We ran GGA-PBEsol on Al-doped, O-deficient tetragonal HfO₂ (P42/nmc) with Al on 6.25% of cation sites and compensating vacancies on 1.56% of O sites (stress-free, one quasi-random Hf30Al2O63 cell) (remark: not checked against measurements; the tetragonal cell is distorted, and is tetragonal only on average) and found that its shortest lattice parameter of the pseudocubic cell is 5.048 Å, its intermediate pseudocubic lattice parameter is 5.050 Å and its longest pseudocubic axis is 5.158 Å. We ran PBEsol + Landauer transport on the fcc copper (001) junction containing 7 carbon atoms per square nanometre at the interface (listed from the bottom up, close-packed rows parallel) (remark: the same calculation in r2SCAN missed its lab check on sharp joins of pure metals; an idealized interface) and found that its RA is 0.491 fΩ m², its mean electron reflection probability is 35.3 % and its Landauer conductance per unit area is 0.7201 ×10¹⁵ S/m². When [MoO₂(H₂PO₄)₂(OH)(H₂O)]- in aqueous media (distorted octahedral, singlet, ligand bound by 2 phosphoryl O, protonated at phosphoryl O ×4; ligand, in any protonation state: phosphate) is calculated with ωB97M-V/SMD//B3LYP-D4 with no outer waters, the intrinsic atomic orbital partial charge on molybdenum is 1.88 e, the ⟨q_IAO(H₂PO₄)⟩ per ligand is -0.68 e, the average IAO charge per oxo ligand is -0.59 e, the OH ligand charge (IAO) is -0.41 e, the IAO charge on the water ligand is 0.08 e and the intrinsic atomic orbital (IAO) charge of the most positive hydrogen is 0.443 e. We ran r2SCAN+rVV10 on a free-standing (001) film of 6 cation layers cut from polar orthorhombic (Pca21) HfO2 (polar axis c, at +1.5% biaxial strain, with 1 × (OH⁻ added on the positive face and H⁺ added on the negative face) per 27 Å² cell) (remark: not checked against measurements) and found that its interlayer relaxation between cation layers 1 and 2 relative to the bulk (numbered from the positive polar surface) is -4.8 %, its interlayer relaxation between cation layers 2 and 3 relative to the bulk (numbered from the positive polar surface) is -0.9 %, its interlayer relaxation between cation layers 3 and 4 relative to the bulk (numbered from the positive polar surface) is -0.8 %, its interlayer relaxation between cation layers 4 and 5 relative to the bulk (numbered from the positive polar surface) is 0.5 % and its interlayer relaxation between cation layers 5 and 6 relative to the bulk (numbered from the positive polar surface) is -1.6 %. We ran r2SCAN-D4//ωB97X-D3(BJ) on gaseous CuCp(py) (name: (cyclopentadienyl)(pyridine)copper) (remark: not checked against measurements) and found that its vertical EA is 0.15 eV, its adiabatic electron affinity is 0.58 eV and its vertical detachment energy (VDE) of the anion is 0.75 eV. We ran PBE0-D3(BJ) on the gas-phase reaction ZnMe(NEtMe) → ZnHMe + MeN=CHMe and found that its magnitude of the imaginary vibrational frequency at the first-order saddle point is 655 cm^-1, its C-H distance of the breaking bond at the TS is 1.622 Å, its Zn-N distance of the breaking bond at the TS is 2.068 Å and its RTS(Zn-H) for bond formation is 1.684 Å. We ran ωB97M(2)//PBE0-D3(BJ) on the gas-phase reaction Al(MeCp)Cl2 → Al(MeCp)Cl + Cl (remark: not checked against measurements) and found that its enthalpy change for the reaction at 298 K is 473.1 kJ mol⁻¹. When the model's 7 O atoms bonded to three In and one Hf in the amorphous In2O3 in a stack of amorphous HfO2 on amorphous In2O3 is calculated with PBEsol on HSE06 geometries (remark: atoms' shifts narrowly missed their lab check; one small model of the interface), the mean initial-state O 1s core-level shift (CLS), referenced to the average BE inside the a-In₂O₃ is -0.10 eV, the min ΔEB(O 1s, initial state) relative to the amorphous In₂O₃ interior mean is -0.50 eV and the maximum initial-state O 1s XPS chemical shift, measured from the mean peak position inside the amorphous In₂O₃ is 0.46 eV. When the etch step (*N)2(*NH)Si(NH2) + HF(g) → (*N)2SiF(NH2)···*NH2 (HF adding across the Si-N back bond (to *NH)) on a-Si₃N₄ (NH₂ areal density = 4.3 nm⁻², NH areal density = 4.3 nm⁻²) (at the Si that starts bonded to N at 1.71, N at 1.71, N at 1.81 and N at 1.85 Å, 1.16 nm² cell) is calculated with r2SCAN+rVV10 (remark: this method missed its lab check on barriers; a lower path may exist; its edge-sharing tetrahedra may be unusually reactive; one patch of a glass that a learned potential made; one site of one small amorphous model; other bonds change too; the surface is metastable, as it has a lower form), the reverse barrier is 3.62 eV. We ran DFT-LDA on wurtzite GaN with Lu on 16.7% of the cation sites ((0001) film at -3% biaxial strain, one quasi-random Ga40Lu8N48 cell, lowest unconstrained path found for polarization reversal in 48 formula units) (remark: not checked against measurements) and found that its switching barrier Eb is 112.9 meV per formula unit. When Cl₂ on Ge(100)-(2×1) with each dimer atom capped by a single Cl (coverage 0.78 per nm², intact) is calculated with ωB97M-V//r2SCAN+rVV10 (remark: not checked against measurements; at best metastable, as a reacted form is lower in r2SCAN+rVV10), the binding energy to the surface (negative if bound) is -0.18 eV. We ran transition-state theory on r2SCAN+rVV10 on the reaction MoOF4 → MoOF3* + F* at a full inhibitor layer of bis(dimethylamino)dimethylsilane (bound by SiMe2(NMe2)2 + H* → SiC4H12N* + C2H7N; 1.8 per nm²) on a-Al₂O₃ with a surface OH coverage of 7.2 per nm² (1.11 nm² cell, gas at 10 Pa) (remark: not checked against measurements; from a constrained structure, not a true saddle; one patch of a glass that a learned potential made; the product can fall back, so it assumes a further step that takes 1 s; the slab has a lower form; the top may be a constrained point on the way into the layer; with estimated vibrations) and found that its log10 of the site-normalized net reaction rate in s⁻¹ at 250 °C, with competing channels neglected is 0.7, its log10 of the site-normalized net reaction rate in s⁻¹ at 400 °C, with competing channels neglected is -2.4 and its log10 of the site-normalized net reaction rate in s⁻¹ at 550 °C, with competing channels neglected is -4.5. We ran B2GP-PLYP-D3(BJ)//ωB97X-D3(BJ) on the gas-phase ion-pair formation e⁻ + SnH3Et → SnH2Et⁺ + H⁻ + e⁻ (remark: not checked against measurements) and found that its thermochemical threshold at 0 K is 9.58 eV. When the Oᵢ defect in diamond cubic silicon (charge 0, atom: Si with 1 O at 1.61 Å and 3 Si at 2.33 Å, 1.6 Å from the defect) is calculated with r2SCAN ΔSCF (remark: such values missed their lab check; one k-point can split like atoms by about 0.3 eV; the frozen core may make Si's shifts 10 to 20% too large; r2SCAN's shift here is over 25% off that measured for like bonds), the Si 2p XPS chemical shift relative to the defect-free host is 0.58 eV, the initial-state contribution to the Si 2p core-level shift relative to the perfect crystal is 0.25 eV and the screening contribution to the Si 2p binding-energy shift with respect to the pristine crystal is 0.33 eV. We ran ωB97X-D3(BJ) on gaseous PdOCl⁻ (triplet, anion of: chlorooxopalladium) and found that its Hirshfeld charge on Pd is 0.19 e, its Hirshfeld charge on O is -0.54 e, its Hirshfeld charge on Cl is -0.65 e, its spin population (Hirshfeld) of the palladium atom is 0.93, its spin population (Hirshfeld) of the oxygen atom is 0.99 and its spin population (Hirshfeld) of the chlorine atom is 0.08. We ran HSE06 on r2SCAN geometries on an O atom (bonded to 1 In, 1 Ga and 1 Zn; 3.65 Å from the defect) at interstitial H (charge -1; as H on metal; nearest metals Zn at 1.8 Å, In at 1.9 Å, Ga at 2.6 Å, Zn at 2.7 Å and Ga at 3.4 Å) in low-density a-InGaZnO₄ (ρ = 5.53 g/cm³) (remark: such values missed their lab check; a learned potential made the glass; usually not the lowest form at this charge) and found that its NQCC C_Q for ¹⁷O is 4.58 MHz. When the gas-phase ion-pair formation e⁻ + MoO2Cl2(SMe2) → MoOCl2(SMe2)⁺ + O⁻ + e⁻ is calculated with ωB97M-V//ωB97X-D3(BJ) (remark: not checked against measurements), the thermochemical threshold at 0 K is 11.08 eV. When the reaction O-H* + HfCl4 → O-HfCl3* + HCl at a full inhibitor layer of aniline (bound by aniline + OH* → C6H6N* + H2O; 2.3 per nm²), less one molecule per cell, on hydroxylated ZrO₂(1̄11) in the monoclinic phase, with 4.5 bridging OH/nm² (1.33 nm² cell) is calculated with r2SCAN+rVV10 (remark: not checked against measurements; from a constrained structure, not a true saddle; the true top may be higher), the ETS − E(separated reactants) is -1.97 eV, the ΔE‡ (from the adsorbed state) is 0.93 eV and the transition-state destabilization by the inhibitor (positive if raised), inhibited minus uninhibited surface at their respective best sites is 0.39 eV. When Ru3Sn7 (Im-3m) (r2SCAN structure) is calculated with LAK, the ρ₀λ product (constant mean free path approximation) is 25.8 ×10⁻¹⁶ Ω m². We ran r2SCAN ΔSCF on r2SCAN+rVV10 geometries on a C atom (in CH3; bonded to 3 H, and to Ga of the surface) of reacted GaMe3 (split into C2H6Ga (on As) and CH3 (on Ga)) on bare GaAs(110) (coverage 0.74 per nm²) (remark: not checked against measurements; other products may be lower) and found that its C 1s XPS chemical shift vs. gas-phase Ga(CH3)3 (C bonded to 3 H and Ga) is -1.55 eV, its initial-state part of the C 1s shift (relative to C bonded to 3 H and Ga in gaseous GaMe3) is 0.45 eV and its final-state (screening) part of the C 1s shift (relative to C bonded to 3 H and Ga in gaseous GaMe3) is -2.00 eV. We ran LAK on r2SCAN geometries on an O atom (bonded to 3 In at 2.08 to 2.15 Å) in amorphous phase of In-Ga-Zn-O with 10:1:1 cation stoichiometry (defect-free, quenched sample 1) (remark: such values missed their lab check; a learned potential made the glass) and found that its NQCC C_Q for ¹⁷O is 3.18 MHz. We ran transition-state theory on ωB97M-V//r2SCAN+rVV10 on the reaction OH* + MeSO3H → O3SMe* + H2O (surface group's replacement) on hydroxylated (101) surface of α-cristobalite SiO₂, 4.9 OH nm⁻², all single silanols (1.63 nm² cell) (remark: not checked against measurements) and found that its log10 of the rate coefficient in s⁻¹ for crossing the barrier out of the adsorbed state at 400 °C is 5.6. We ran CCSD(T)//ωB97X-D3(BJ) on the gas-phase dissociative ionization e⁻ + Si2H5(NiPr2) → SiH3SiH2N(CH(CH3)2)CHCH3⁺ + CH3 + 2 e⁻ (parent molecule: (diisopropylamino)disilane) (remark: not checked against measurements) and found that its thermochemical threshold at 0 K is 8.47 eV. When the bond-breaking step that turns adsorbed SiI₂ into adsorbed SiI plus iodine adatom on Ni/Si-terminated NiSi(111) is calculated with r2SCAN+rVV10//rev-vdW-DF2 (remark: the same calculation in rev-vdW-DF2 missed its lab check; the surface itself rearranges; a bond is so stretched that an adsorbate may be little more than its pieces; the saddle has no imaginary mode on a rigid slab; the barrier may be too low, as DFT didn't follow the whole path), the activation energy (Ea) relative to the adsorbed reactant state is 0.00 eV.